Task: estimate the transition-state theory on r2SCAN+rVV10 result for the reaction RuO4 → RuO3* + O* at a full inhibitor layer of 1,2,4-triazole (bound by triazole → C2H3N3*; 3.8 per nm²), less one molecule per cell, on bare Ru(0001) (1.57 nm² cell, gas at 10 Pa) (remark: not checked against measurements; from a constrained structure, not a true saddle; with estimated vibrations).
Answer: log10 of the net rate per site in s⁻¹, ignoring competing reactions (150 °C) 4.3, log10 of the net rate per site in s⁻¹, ignoring competing reactions (250 °C) 4.3 and log10 of the net rate per site in s⁻¹, ignoring competing reactions (350 °C) 4.2

Task: estimate the transition-state theory on optB88-vdW//r2SCAN+rVV10 result for the reaction [C11H19O2]* + Hf(NMe2)4 → NMe2* + [C11H19O2]Hf(NMe2)3 (Hf(NMe2)4 = tetrakis(dimethylamido)hafnium) at a full inhibitor layer of 2,2,6,6-tetramethyl-3,5-heptanedione (enol) (bound by Hthd + OH* → C11H19O2* + H2O; 1.4 per nm²) on amorphous SiO2 with 4.1 OH/nm² (cell footprint 1.45 nm², gas pressure set to 10 Pa) (remark: not checked against measurements; a higher saddle may lie on the way; one patch of a glass that a learned potential made; the reference layer relaxed to a lower form; the slab has a lower form; with estimated vibrations).
Answer: log10 of the net rate per site in s⁻¹, ignoring competing reactions (150 °C) -31.6, log10 of the net rate per site in s⁻¹, ignoring competing reactions (250 °C) -26.6 and log10 of the net rate per site in s⁻¹, ignoring competing reactions (350 °C) -23.1

Task: estimate the transition-state theory on optB88-vdW//r2SCAN+rVV10 result for the reaction N-H* + MoCp2H2 → N-MoH(C5H5)2* + H2 (MoCp2H2 = bis(cyclopentadienyl)dihydridomolybdenum) on a-Si3N4 surface bearing 4.3 NH2 groups and 4.3 NH groups per nm² (cell footprint 1.16 nm², gas pressure set to 10 Pa) (remark: r2SCAN+rVV10 missed its lab check on sticking probabilities; its edge-sharing tetrahedra may be unusually reactive; one patch of a glass that a learned potential made; the slab has a lower form; with estimated vibrations).
Answer: log10 of the net rate per site in s⁻¹, ignoring competing reactions (150 °C) -19.7, log10 of the net rate per site in s⁻¹, ignoring competing reactions (250 °C) -16.3, log10 of the net rate per site in s⁻¹, ignoring competing reactions (350 °C) -13.9 and log10 of the net rate per site in s⁻¹, ignoring competing reactions (450 °C) -12.2

Q: What does transition-state theory on rev-vdW-DF2//r2SCAN+rVV10 give for the reaction O-H* + HfI4 → O-HfI3* + HI at a full inhibitor layer of butylphosphonic acid (bound by BuPO3H2 + OH* → PC4H10O3* + H2O; 3.3 per nm²), less one molecule per cell, on amorphous HfO2 with 6.7 OH per nm² (1.19 nm² cell, gas at 10 Pa) (remark: not checked against measurements; from a constrained structure, not a true saddle; one patch of a glass that a learned potential made; the products lie above the transition state; with estimated vibrations)?
A: The log10 of the net rate per site in s⁻¹, ignoring competing reactions (150 °C) is 1.8, the log10 of the net rate per site in s⁻¹, ignoring competing reactions (250 °C) is 1.8 and the log10 of the net rate per site in s⁻¹, ignoring competing reactions (350 °C) is 1.2.